DFT results

Formula  Symmetry  measured  Method  Result
monoclinic Na2Ag2MnCl6  C2/m  -  r²SCAN+U+rVV10  electron density-of-states effective mass 0.39 m_e; CB effective density of states at 300 K 6.2e+18 cm⁻³; energy of the next same-spin conduction band above the lowest conduction band 0.92 eV; hole effective mass mp* 2.1 m_e; hole density-of-states effective mass 2.7 m_e; hole effective density of states (Nv) at 300 K 1.1e+20 cm⁻³
NaAgSe  Pnma  -  r2SCAN  electron density-of-states effective mass 0.11 m_e; CB effective density of states at 300 K 9.3e+17 cm⁻³; energy separation to the next conduction band 1.47 eV; hole effective mass mp* 0.55 m_e; hole density-of-states effective mass 1.1 m_e; hole effective density of states (Nv) at 300 K 2.9e+19 cm⁻³
orthorhombic BiScO3  Pcca  -  r2SCAN  electron density-of-states effective mass 0.45 m_e; CB effective density of states at 300 K 7.6e+18 cm⁻³; energy separation to the next conduction band 0.97 eV; hole effective mass mp* 1.4 m_e; hole density-of-states effective mass 1.8 m_e; hole effective density of states (Nv) at 300 K 6.2e+19 cm⁻³
C8H12N2O6  P21  -  r²SCAN+rVV10  electron density-of-states effective mass 4.2 m_e; CB effective density of states at 300 K 2.1e+20 cm⁻³; energy separation to the next conduction band 0.23 eV; hole effective mass mp* 25 m_e; hole density-of-states effective mass 14 m_e; hole effective density of states (Nv) at 300 K 1.3e+21 cm⁻³
monoclinic CrNbI6  Cm  -  r²SCAN+U+rVV10  electron density-of-states effective mass 2.0 m_e; CB effective density of states at 300 K 7.1e+19 cm⁻³; energy of the next same-spin conduction band above the lowest conduction band 0.10 eV; hole effective mass mp* 9.2 m_e; hole density-of-states effective mass 9.2 m_e; hole effective density of states (Nv) at 300 K 7.1e+20 cm⁻³
trigonal Cs2KSb2Cl9  P-3m1  -  r²SCAN+rVV10  electron density-of-states effective mass 2.4 m_e; CB effective density of states at 300 K 9.4e+19 cm⁻³; energy separation to the next conduction band 0.00 eV; hole effective mass mp* 1.0 m_e; hole density-of-states effective mass 1.4 m_e; hole effective density of states (Nv) at 300 K 3.9e+19 cm⁻³
triclinic Cu6OF11  P1  -  r2SCAN  electron density-of-states effective mass 4.6 m_e; CB effective density of states at 300 K 2.4e+20 cm⁻³; energy of the next same-spin conduction band above the lowest conduction band 0.27 eV; energy offset to the CBM of the other spin channel 0.69 eV; hole effective mass mp* 13 m_e; hole density-of-states effective mass 8.4 m_e
orthorhombic SrZnMnSe3  Cmcm  -  r2SCAN  electron density-of-states effective mass 1.0 m_e; CB effective density of states at 300 K 2.7e+19 cm⁻³; energy of the next same-spin conduction band above the lowest conduction band 0.05 eV; hole effective mass mp* 0.93 m_e; hole density-of-states effective mass 2.1 m_e; hole effective density of states (Nv) at 300 K 7.4e+19 cm⁻³
MgZnO2  I-42d  -  r2SCAN  electron density-of-states effective mass 0.31 m_e; CB effective density of states at 300 K 4.3e+18 cm⁻³; energy separation to the next conduction band 3.60 eV; hole effective mass mp* 2.8 m_e; hole density-of-states effective mass 3.6 m_e; hole effective density of states (Nv) at 300 K 1.7e+20 cm⁻³
monoclinic Rb2KScBr6  C2/m  -  r²SCAN+rVV10  electron density-of-states effective mass 9.7 m_e; CB effective density of states at 300 K 7.6e+20 cm⁻³; energy separation to the next conduction band 0.00 eV; hole effective mass mp* 2.8 m_e; hole density-of-states effective mass 6.0 m_e; hole effective density of states (Nv) at 300 K 3.7e+20 cm⁻³
Cs3Cr2O8H  C2/c  -  r2SCAN  electron density-of-states effective mass 10 m_e; CB effective density of states at 300 K 8e+20 cm⁻³; energy separation to the next conduction band 0.00 eV; hole effective mass mp* 17 m_e; hole density-of-states effective mass 20 m_e; hole effective density of states (Nv) at 300 K 2.2e+21 cm⁻³
rhombohedral CaZrO3  R-3  -  r2SCAN  electron density-of-states effective mass 11 m_e; CB effective density of states at 300 K 9.8e+20 cm⁻³; energy separation to the next conduction band 0.01 eV; hole effective mass mp* 4.6 m_e; hole density-of-states effective mass 16 m_e; hole effective density of states (Nv) at 300 K 1.6e+21 cm⁻³
cubic Zr3PS3  I4_132  -  r2SCAN  electron density-of-states effective mass 3.5 m_e; CB effective density of states at 300 K 1.6e+20 cm⁻³; energy separation to the next conduction band 0.05 eV; hole effective mass mp* 0.55 m_e; hole density-of-states effective mass 3.3 m_e; hole effective density of states (Nv) at 300 K 1.5e+20 cm⁻³
FrNH2  P21/m  -  r2SCAN  electron density-of-states effective mass 0.33 m_e; CB effective density of states at 300 K 4.8e+18 cm⁻³; energy separation to the next conduction band 1.28 eV; hole effective mass mp* 1.8 m_e; hole density-of-states effective mass 1.9 m_e; hole effective density of states (Nv) at 300 K 6.8e+19 cm⁻³
baghdadite (Ca3ZrSi2O9)  -  -  r2SCAN  electron density-of-states effective mass 6.2 m_e; CB effective density of states at 300 K 3.9e+20 cm⁻³; energy separation to the next conduction band 0.00 eV; hole effective mass mp* 5.1 m_e; hole density-of-states effective mass 6.2 m_e; hole effective density of states (Nv) at 300 K 3.9e+20 cm⁻³
epsilon-InSe  -  InSe (γ, R3m): hole mass = 0.73 m_e (in the basal plane, photoluminescence)  r²SCAN+rVV10  electron density-of-states effective mass 0.12 m_e; CB effective density of states at 300 K 1.1e+18 cm⁻³; energy separation to the next conduction band 1.04 eV; hole effective mass mp* 0.30 m_e; hole density-of-states effective mass 0.67 m_e; hole effective density of states (Nv) at 300 K 1.4e+19 cm⁻³
monoclinic CsRbNpS3  C2/c  -  r²SCAN+rVV10  electron density-of-states effective mass 7.0 m_e; CB effective density of states at 300 K 4.6e+20 cm⁻³; energy of the next same-spin conduction band above the lowest conduction band 0.05 eV; energy offset to the CBM of the other spin channel 1.14 eV; hole effective mass mp* 6.1 m_e; hole density-of-states effective mass 5.3 m_e
KHfS2F  P21/m  -  r2SCAN  electron density-of-states effective mass 2.8 m_e; CB effective density of states at 300 K 1.2e+20 cm⁻³; energy separation to the next conduction band 0.39 eV; hole effective mass mp* 0.59 m_e; hole density-of-states effective mass 2.8 m_e; hole effective density of states (Nv) at 300 K 1.2e+20 cm⁻³
triclinic In2(N2H6)F8·2H2O  P-1  -  r²SCAN+rVV10  electron density-of-states effective mass 0.64 m_e; CB effective density of states at 300 K 1.3e+19 cm⁻³; energy separation to the next conduction band 2.38 eV; hole effective mass mp* 9.5 m_e; hole density-of-states effective mass 11 m_e; hole effective density of states (Nv) at 300 K 9e+20 cm⁻³
tetragonal Tl4UO5  I4/m  -  r2SCAN  electron density-of-states effective mass 22 m_e; CB effective density of states at 300 K 2.6e+21 cm⁻³; energy separation to the next conduction band 0.41 eV; hole effective mass mp* 1.0 m_e; hole density-of-states effective mass 1.8 m_e; hole effective density of states (Nv) at 300 K 6.2e+19 cm⁻³
(HCl)2(Cl2)  Cm  -  r²SCAN+rVV10  electron density-of-states effective mass 4.7 m_e; CB effective density of states at 300 K 2.5e+20 cm⁻³; energy separation to the next conduction band 3.22 eV; hole effective mass mp* 3.7 m_e; hole density-of-states effective mass 8.4 m_e; hole effective density of states (Nv) at 300 K 6.1e+20 cm⁻³
MnAsO4  P21/c  -  r²SCAN+U  electron density-of-states effective mass 1.1 m_e; CB effective density of states at 300 K 2.9e+19 cm⁻³; energy of the next same-spin conduction band above the lowest conduction band 0.38 eV; energy offset to the CBM of the other spin channel 1.76 eV; hole effective mass mp* 4.5 m_e; hole density-of-states effective mass 3.6 m_e
Rb2UF6  Immm  -  r²SCAN+U  electron density-of-states effective mass 14 m_e; CB effective density of states at 300 K 1.3e+21 cm⁻³; energy of the next same-spin conduction band above the lowest conduction band 0.01 eV; energy offset to the CBM of the other spin channel 0.94 eV; hole effective mass mp* 21 m_e; hole density-of-states effective mass 12 m_e
RbMg4BiSb2  P4/mmm  -  r²SCAN+rVV10  electron density-of-states effective mass 0.39 m_e; CB effective density of states at 300 K 6.1e+18 cm⁻³; energy separation to the next conduction band 1.18 eV; hole effective mass mp* 0.63 m_e; hole density-of-states effective mass 1.6 m_e; hole effective density of states (Nv) at 300 K 5.1e+19 cm⁻³
monoclinic TlFeS2  C2/m  -  r2SCAN  electron density-of-states effective mass 4.2 m_e; CB effective density of states at 300 K 2.2e+20 cm⁻³; energy of the next same-spin conduction band above the lowest conduction band 0.00 eV; hole effective mass mp* 1.9 m_e; hole density-of-states effective mass 3.4 m_e; hole effective density of states (Nv) at 300 K 1.6e+20 cm⁻³
Na2SnSiS4  Pmn21  -  r²SCAN+rVV10  electron density-of-states effective mass 0.58 m_e; CB effective density of states at 300 K 1.1e+19 cm⁻³; energy separation to the next conduction band 0.77 eV; hole effective mass mp* 0.58 m_e; hole density-of-states effective mass 3.1 m_e; hole effective density of states (Nv) at 300 K 1.4e+20 cm⁻³
tetragonal Cs4OAt2  I4/mmm  -  r²SCAN+rVV10  electron density-of-states effective mass 0.32 m_e; CB effective density of states at 300 K 4.6e+18 cm⁻³; energy separation to the next conduction band 0.83 eV; hole effective mass mp* 1.2 m_e; hole density-of-states effective mass 6.0 m_e; hole effective density of states (Nv) at 300 K 3.7e+20 cm⁻³
orthorhombic Al2TiO5  Cmc2_1  -  r2SCAN  electron density-of-states effective mass 7.7 m_e; CB effective density of states at 300 K 5.3e+20 cm⁻³; energy separation to the next conduction band 0.00 eV; hole effective mass mp* 2.6 m_e; hole density-of-states effective mass 5.4 m_e; hole effective density of states (Nv) at 300 K 3.2e+20 cm⁻³
monoclinic KBi(CO3)2  C2/c  -  r2SCAN  electron density-of-states effective mass 4.3 m_e; CB effective density of states at 300 K 2.2e+20 cm⁻³; energy separation to the next conduction band 0.05 eV; hole effective mass mp* 6.4 m_e; hole density-of-states effective mass 9.2 m_e; hole effective density of states (Nv) at 300 K 7.1e+20 cm⁻³
monoclinic PaTaO5  C2/c  -  r2SCAN  electron density-of-states effective mass 3.6 m_e; CB effective density of states at 300 K 1.7e+20 cm⁻³; energy separation to the next conduction band 0.26 eV; hole effective mass mp* 1.6 m_e; hole density-of-states effective mass 6.1 m_e; hole effective density of states (Nv) at 300 K 3.8e+20 cm⁻³
monoclinic Cs3K2TcO6  C2/m  -  r2SCAN  electron density-of-states effective mass 1.9 m_e; CB effective density of states at 300 K 6.6e+19 cm⁻³; energy separation to the next conduction band 0.18 eV; hole effective mass mp* 6.0 m_e; hole density-of-states effective mass 16 m_e; hole effective density of states (Nv) at 300 K 1.7e+21 cm⁻³
tetragonal CuO  P4_2/mmc  CuO (monoclinic, C2/c): hole mass = 0.5 m_e (polycrystal, 4.2 K, polaron mass, photoexcited holes, 35 GHz, cyclotron resonance)  r2SCAN  electron density-of-states effective mass 3.3 m_e; CB effective density of states at 300 K 1.5e+20 cm⁻³; energy of the next same-spin conduction band above the lowest conduction band 0.75 eV; hole effective mass mp* 1.5 m_e; hole density-of-states effective mass 2.7 m_e; hole effective density of states (Nv) at 300 K 1.1e+20 cm⁻³